Simulation summary

## Co3NiP4 in Pm
HISS results
density of states within about 0.4 eV of the Fermi level: 0.311 states/eV per atom

## Sn2Si5C in I-4
DFT (PBEsol) results
shear modulus (Hill average): 56.74 GPa
Young's modulus (Hill average): 141.5 GPa
elastic constant C11: 149.5 GPa
elastic constant C12: 62.34 GPa
elastic constant C13: 68.86 GPa
elastic constant C33: 139.3 GPa

## NaLaTi2O6 in Pmn2_1, neutral Li in an interstitial position (Li_i), 40-atom cell
r2SCAN meta-GGA results
remark: doubtful
net spin moment of the cell: 0.403 μB
largest spin moment on one atom: 0.054 μB

## Ge7S2Se2Te3 in Cm, Ga at the Ge position (Ga_Ge) (site 6 of 7), 1 in 28
r2SCAN meta-GGA results
substitution energy: -0.10 eV